DFT results

Crystal  Symmetry  System  Functional  Calculated bandgap energy [eV]
scheelite LuNbO4(001) slab  #88  thickness t = 8.1 Å  MS1  4.07
orthorhombic NaSi3Ge3  #36  -  HSE03  0.00